{"formula": "RuAl", "sg": "Pm-3m", "case": "He trapped at a vacancy of Al, He next to 7 Al and 7 Ru, one Ru atom moved from its own site to a site of Al", "xc": "RPBE on rescaled r2SCAN geometries", "remark": "not checked against measurements; the lone vacancy reconstructs, with one Ru atom moved from its own site to a site of Al", "binding energy of interstitial helium to the vacancy excluding ZPE (positive for attraction) [eV]": 2.99, "energy released when the vacancy captures an interstitial He atom (positive if exothermic, with r²SCAN zero-point correction) [eV]": 3.01}